[RPBE] a single Mo adatom on Cu(110) under 1.5% of biaxial compression (remark: not checked against measurements; the adatom is metastable, as it's lower once it enters or rearranges the surface; functionals disagree on its spin): hopping diffusion barrier in the easiest direction = 0.143 eV, hopping diffusion barrier in the second easiest direction = 1.209 eV, barrier for exchange with a surface atom = 0.114 eV